Computed values

Crystal, Symmetry, System, Method, Result
Ti6Ni2N, C2/m, -, GGA-PBEsol, V/N 14 Å^3/atom
(100) LaRhNiAl2 surface, P4/nmm, 4.3 Å slab, BEEF-vdW, density of states within about 0.2 eV of the Fermi energy 0.586 states/eV per atom